First-principles data

Tl-doped 4H-SiC (P6₃mc, 1.3×10²¹ cm⁻³, 2.78% of C sites substituted), neutral impurity under periodic boundary conditions, hexagonal-layer site surrounded by 4 Si, site-symmetry group 3m, cell held at the undoped r2SCAN lattice, without spin-orbit coupling
functional: DFT-r2SCAN
remark: not checked against measurements; another form is close in energy, and other methods may prefer it
doping-induced valence band edge shift (aligned at the host cores): -0.180 eV
valence-band-edge spectral weight after doping: 81 %
Tl contribution to the valence band maximum: 0.7 %
exchange splitting of the valence band maximum (minority minus majority spin): 0.006 eV
CBM shift upon doping, with host-core alignment: 0.019 eV
unfolded spectral weight of the conduction band minimum: 85 %

Al(CH3)3 adsorbed on Al-terminated RuAl(100) precovered with 2.5 Me-amd per nm², 1.61 nm² cell, Me-amd: N,N'-dimethylacetamidinate
functional: r2SCAN+rVV10//rev-vdW-DF2
remark: the same calculation in rev-vdW-DF2 missed its lab check on clean surfaces
adsorption energy E_ads (negative = bound): -1.31 eV

β-Ga2O3 in C2/m, Pd_{Ga} center, 6-fold O-coordinated Ga site, mean distance 2.00 Å, total magnetic moment 1 μB for q = 0 and 2 μB for q = -1
functional: DD-r2SCAN
remark: such values missed their lab check
relaxation energy in charge state 0, from the equilibrium geometry of charge state -1: 1.30 eV
Huang–Rhys factor in charge state 0, starting from the geometry of charge state -1: 24
ħΩ (charge 0, 0/-1 configuration coordinate): 49 meV
relaxation energy in charge state -1, from the equilibrium geometry of charge state 0: 1.40 eV
Huang–Rhys factor in charge state -1, starting from the geometry of charge state 0: 29
ħΩ (charge -1, 0/-1 configuration coordinate): 44 meV

protonolysis channel of the gas-phase In(CH3)3 + CH3C(O)OH reaction leading to In(CH3C(O)O)(CH3)2 + CH4
functional: CCSD(T)//ωB97X-D3(BJ)
ΔrH(298 K): -167.2 kJ mol⁻¹

non-crystalline InGaZnO4 formed by cooling at 3 kelvin per picosecond, O atom (of a hydroxyl; neighbours Ga at 1.84 Å (which has 4 O), Zn at 2.02 Å (5 O); H at 0.983 Å; 0.98 Å from the defect) at interstitial H (charge +1; as a hydroxyl; nearest metals Ga at 2.4 Å, Zn at 2.5 Å, In at 2.9 Å, Zn at 3.0 Å and Ga at 3.3 Å)
functional: DFT-r2SCAN
remark: such values missed their lab check; a learned potential made the glass
oxygen-17 quadrupolar coupling C_Q: 7.41 MHz
electric field gradient asymmetry parameter: 0.59

β-Si3N4(0001) surface with 6.0 NH2/nm² and 6.0 NH/nm², reaction N-H* + VOCl3 → N-VOCl2* + HCl (first ligand exchange), lateral cell area of 1.50 nm²
functional: transition-state theory on HSE06-D3(BJ)//r2SCAN+rVV10 with a ωB97M-V cluster correction
remark: r2SCAN+rVV10 missed its lab check on barriers
log10 of the gas-surface reaction rate in s⁻¹ per free site at a reactant gas pressure of 1 Torr and 400 °C: 4.3
log10 of the rate coefficient in s⁻¹ for crossing the barrier out of the adsorbed state at 100 °C: 6.4
log10 of the rate coefficient in s⁻¹ for crossing the barrier out of the adsorbed state at 200 °C: 7.7
log10 of the rate coefficient in s⁻¹ for crossing the barrier out of the adsorbed state at 300 °C: 8.6
log10 of the rate coefficient in s⁻¹ for crossing the barrier out of the adsorbed state at 400 °C: 9.2

amorphous 2:3:1 indium-gallium-zinc oxide, O atom (bonded to 2 In and 1 Ga at 1.83 to 2.33 Å), non-defective cell, melt-quench realization 4
functional: LAK on r2SCAN geometries
remark: such values missed their lab check; a learned potential made the glass
oxygen-17 quadrupolar coupling C_Q: 4.18 MHz

amorphous Si36O75H6 cell representing SiO2 with one OH per six silicon atoms, reaction Si-O + HBr → Si-Br + H-O of one molecule with one Si-O bond, at one Si–O–Si linkage of 141°, 1.61 Å breaking bond selected for a low-energy final state, target Si bonded to 4 O, leaving O to 2 Si
functional: transition-state theory on r2SCAN+rVV10
remark: not checked against measurements; the glass is a bond-switching model; may be several orders of magnitude too high; rough, as the saddle's unstable mode wasn't resolved; no tunnelling or back reaction
log₁₀ k (k in s⁻¹, from the reactant complex, 25 °C): -8.5
log10 per-bond rate (s⁻¹, equilibrated with 1 bar of gas, 25 °C): -13.6